We ran r2SCAN+rVV10 on TiO2 in the rutile structure with Ti partially replaced by Sc and Sb (1 and 1, respectively, in 16 formula units) (most stable configuration found, relaxed to zero stress, Fmm2 symmetry) (remark: not checked against measurements; its symmetry isn't settled) and found that its mean titanium–ligand distance is 1.956 Å, its smallest nearest-neighbor distance around Ti is 1.854 Å, its effective coordination number (ECN) of titanium is 5.9, its maximum displacement d_max of Ti from its ideal site is 0.07 Å, its mean antimony–ligand distance is 1.971 Å and its smallest nearest-neighbor distance around Sb is 1.969 Å.

When anatase TiO2:Er,Ta (1 Er and 1 Ta at Ti sites, 16-formula-unit cell) (lowest-energy config. found, stress σ = 0, s.g. P1) is calculated with r2SCAN+rVV10 (remark: not checked against measurements), the mean titanium–ligand distance is 1.948 Å, the smallest nearest-neighbor distance around Ti is 1.827 Å, the effective coordination number (ECN) of titanium is 5.8, the maximum displacement d_max of Ti from its ideal site is 0.14 Å, the mean tantalum–ligand distance is 1.964 Å and the smallest nearest-neighbor distance around Ta is 1.937 Å.

When Dy-doped anatase TiO2 with 1 Dy on the Ti sublattice and 1 H at interstitial sites per 16 f.u. (lowest-energy configuration found, zero stress, space group Pm) is calculated with r2SCAN+rVV10 (remark: not checked against measurements), the mean titanium–ligand distance is 1.944 Å, the smallest nearest-neighbor distance around Ti is 1.825 Å, the effective coordination number (ECN) of titanium is 5.8, the maximum displacement d_max of Ti from its ideal site is 0.17 Å, the mean dysprosium–ligand distance is 2.180 Å and the smallest nearest-neighbor distance around Dy is 2.119 Å.

We ran r2SCAN+rVV10 on a (100) superlattice of anatase TiO2 and GeO2 (2 and 1 cation planes in turn, stress-free, space group Imma) (remark: not checked against measurements) and found that its mean titanium–ligand distance is 1.937 Å, its smallest nearest-neighbor distance around Ti is 1.882 Å, its effective coordination number (ECN) of titanium is 5.9, its maximum displacement d_max of Ti from its ideal site is 0.02 Å, its mean germanium–ligand distance is 1.900 Å and its smallest nearest-neighbor distance around Ge is 1.859 Å.

We ran r2SCAN+rVV10 on Ti-site co-substituted α-PbO2-type TiO2 (1 Ga + 1 V, 16-f.u. cell) (lowest-energy config. found, stress σ = 0, s.g. C2) (remark: not checked against measurements; the α-PbO2-type cell's phonons weren't tested) and found that its mean titanium–ligand distance is 1.937 Å, its effective coordination number (ECN) of titanium is 5.5, its mean gallium–ligand distance is 1.971 Å, its effective coordination number (ECN) of gallium is 5.9, its mean vanadium–ligand distance is 1.804 Å and its effective coordination number (ECN) of vanadium is 4.5.

We ran r2SCAN+rVV10 on anatase TiO2:La,W (2 La and 1 W at Ti sites, 16-formula-unit cell) (lowest-energy config. found, stress σ = 0, s.g. P1) (remark: not checked against measurements) and found that its mean titanium–ligand distance is 1.936 Å, its effective coordination number (ECN) of titanium is 5.6, its mean tungsten–ligand distance is 1.889 Å, its effective coordination number (ECN) of tungsten is 5.6, its mean lanthanum–ligand distance is 2.331 Å and its effective coordination number (ECN) of lanthanum is 5.6.

When rutile-phase TiO2 containing 1 Ga in place of Ti and 1 Cl in place of O per 16 formula units (most stable configuration found, cell and ions fully relaxed, Cm symmetry) is calculated with r2SCAN+rVV10 (remark: not checked against measurements; the rutile cell can't hold a distortion that may lower it), the mean titanium–ligand distance is 1.944 Å, the smallest nearest-neighbor distance around Ti is 1.768 Å, the effective coordination number (ECN) of titanium is 5.5, the maximum displacement d_max of Ti from its ideal site is 0.42 Å, the mean gallium–ligand distance is 1.965 Å and the smallest nearest-neighbor distance around Ga is 1.931 Å.